Compound; Space group; Case; Theory; Remark; Result; expt.
MgZn3S3Te; P3m1; neutral Te-site vacancy (V(Te)), 32 atoms per supercell; PBEsol; -; "average outward relaxation of the first-neighbor shell around the defect -0.322 angstrom; largest displacement magnitude among host-lattice atoms 0.606 angstrom"; -
ordered Hf0.5Ti0.5Si; P21/m; (010) surface plane, film 5.6 angstroms in thickness; PBE; -; "mean nearest-neighbour distance 2.497 angstrom; film thickness (nucleus to nucleus) 3.964 angstrom; shortest interatomic distance d_min 2.392 angstrom"; -
C54 TiSi2; -; (010) surface plane, film 6.1 angstroms in thickness; PBEsol; -; "mean nearest-neighbour distance 2.502 angstrom; film thickness (nucleus to nucleus) 5.147 angstrom; shortest interatomic distance d_min 2.473 angstrom"; -
beta-brass (CuZn); Pm-3m; (110) surface, 10.3 Å film; PBEsol; -; density of states within about 0.2 eV of the Fermi energy 0.303 states/eV per atom; -
CaBaHfZrO6; Pm; -; SevenNet-0 (machine-learned potential); -; maximum zone-centre phonon frequency ω_max of the modelled cell 756.8 cm⁻¹; -
TiNbP2; Imm2; (100) surface plane, film 5.0 angstroms in thickness; PBE; -; work function 4.25 eV; -
BC2N; P2221; -; PBEsol; -; formation energy per atom -0.26 eV per atom; -
ZnBi; Pbca; (010) surface plane, film 7.9 angstroms in thickness; revPBE+D3(BJ); -; ionization energy 4.15 eV; -
chalcopyrite CdSnAs2; I-42d; (110) surface plane, film 8.6 angstroms in thickness; PBEsol; -; ionization energy 4.94 eV; -
L11 CuNi; -; (11-20) surface plane, film 7.4 angstroms in thickness; PBEsol; -; density of states within about 0.2 eV of the Fermi energy 1.224 states/eV per atom; -
wurtzite GaN; P63mc; (0001) biaxial strain, ε_∥ = +2%; r2SCAN+D3(BJ); -; "theoretical largest spacing between adjacent energy levels near the Fermi level 2.125 eV; theoretical ε(lowest unoccupied) − ε(highest occupied) 2.125 eV"; unstrained GaN (hexagonal, P63mc): band gap 3.4 eV
GaAl2P2N; Imm2; (100) surface, 5.4 Å film; AM05; -; ionization energy 4.91 eV; -
CoAg; R-3m; (11-20) surface plane, film 8.1 angstroms in thickness; WC; doubtful: it includes the strain energy of another functional's geometry; surface energy σ 1.55 J/m2; -
LiNbO3-type ZnSnO3; -; (11-20) surface plane, film 10.7 angstroms in thickness; PBE; -; "mean nearest-neighbour distance 1.999 angstrom; film thickness (nucleus to nucleus) 10.27 angstrom; shortest interatomic distance d_min 1.882 angstrom"; -
NbTiO4; I-4m2; (100) surface plane, film 5.9 angstroms in thickness; PBE; doubtful: it includes the strain energy of another functional's geometry; surface energy σ 0.73 J/m2; -
Be2LaYO5; Cc; -; HSEsol; -; theoretical E_gap 6.17 eV; -